Task: estimate the PET-OMAD-S (machine-learned potential) result for Sc4InN5 [C2/m].
Answer: E$_f$ -1.63 eV per atom